First-principles data

LuMg2Ir [No. 63] was studied in r²SCAN, where its volume per atom equals 20.6 Å³ per atom.
Within r²SCAN, Mn3Ir(20-21) [No. 194] is found to have a surface energy γ of 1.95 J m⁻².
Fe2Co3Si(01-12) [No. 164] was studied in r²SCAN, where its work function equals 4.86 eV.
NaWO3 [Pm-3m] was studied in r2SCAN+DMFT at 600 K, where its relative resistivity variation (assumed scattering rate 1/τ → 0.1/τ) equals 87 %.
alpha-bismuth tetratitanate was studied in r²SCAN, where its heat of formation equals -2.75 eV atom⁻¹.
Y2AuSn [No. 225] was studied in r2SCAN+rVV10, where its bulk modulus B equals 81 GPa.
BaPd2P2 [No. 139] was studied in r²SCAN, where its total magnetic moment per atom equals 0.00 μ_B/atom.
Within PBEsol, at 300 K with vibrations, Sc5Si2Te2 [No. 64] is found to have a finite-temperature volume V at 300 K (DFT-PBEsol, vibrations included) of 20.84 Å³ per atom.
Within r2SCAN+U, Ba3Fe3NbSi2O14 [P321] is found to have a bulk modulus B of 91 GPa.
Within r2SCAN+rVV10, AcVO4 [No. 14] is found to have a crystallographic density Dx of 6.43 g/cm^3, an energy relative to competing phases of -284 meV atom⁻¹ and an atomisation energy per atom of 6.72 eV atom⁻¹.
Within r2SCAN+rVV10, Sr2Bi2Te5 [No. 164] is found to have a heat of formation of -1.02 eV atom⁻¹.
Within HSE06, AgTaWO6 [Pna21] is found to have a heat of formation of -2.10 eV atom⁻¹.
Within r2SCAN+rVV10, RbAl(SeO4)2 [P-3m1] is found to have a volume per atom of 15.4 Å³ per atom.
PrGa3(BO3)4 [No. 155] was studied in r²SCAN, where its bulk modulus B equals 191 GPa.
Hf4C3N [No. 221] was studied in r²SCAN, where its crystallographic density Dx equals 12.94 g/cm^3, its energy relative to competing phases equals 2 meV atom⁻¹, its atomisation energy per atom equals 8.03 eV atom⁻¹ and its electronic density of states at the Fermi level N(EF) equals 0.16 per eV per atom.
Li7Cu2N3 [R-3m] was studied in r2SCAN+rVV10, where its volume per atom equals 10.6 Å³ per atom.